Calculated properties

Q: What does r2SCAN + dilute-defect thermodynamics give for the point defect Zr_i in Zr4Al3 (P6/mmm, #191) (lowest-energy non-dumbbell interstitial found, in an open site) (remark: not checked against measurements; uses lower magnetic states in which it wasn't relaxed)?
A: The effective (Arrhenius) formation energy at 300 °C (stoichiometric crystal) is 5.19 eV, the effective (Arrhenius) formation energy at 300 °C (0.2 at.% excess Al) is 5.87 eV and the effective (Arrhenius) formation energy at 300 °C (0.2 at.% excess Zr) is 4.51 eV.

Task: estimate the DD-RSH-CAM result for the point defect B_O in α-quartz SiO2 (P3221, #154) (remark: this charge state isn't settled).
Answer: distance from the B atom to its nearest neighbour, Si (charge -1) 1.86 Å, displacement of the B atom from the lattice site (charge -1) 0.41 Å, distance from the B atom to its nearest neighbour, Si (charge -2) 1.88 Å, displacement of the B atom from the lattice site (charge -2) 0.56 Å, distance from the B atom to its nearest neighbour, Si (charge -3) 1.82 Å and displacement of the B atom from the lattice site (charge -3) 0.56 Å

Q: What does transition-state theory on r2SCAN-D4//PBE0-D3(BJ) give for the gas-phase reaction SiH3(NMe2) → SiH(NMe2) + H2 (remark: not checked against measurements)?
A: The log10 of the high-pressure rate constant in s⁻¹ (200 °C) is -12.9, the log10 of the high-pressure rate constant in s⁻¹ (300 °C) is -8.3 and the log10 of the high-pressure rate constant in s⁻¹ (400 °C) is -5.0.

Q: What does r2SCAN give for a Zn atom (bonded to 4 O; 3.88 Å from the defect) at interstitial H (charge -1; as a hydroxyl; nearest metals Ga at 2.3 Å, Ga at 2.6 Å, In at 2.9 Å, Ga at 2.9 Å and Zn at 3.0 Å) in amorphous phase of InGaZnO4 (270 K/ps quench) (remark: such values missed their lab check; a learned potential made the glass; metals trap two of the electrons, and in HSE06 such forms are almost never as stable as charge +1; includes a lasting rearrangement of the glass)?
A: The quadrupole coupling C_Q of ⁶⁷Zn is -8.4 MHz and the field-gradient asymmetry η is 0.52.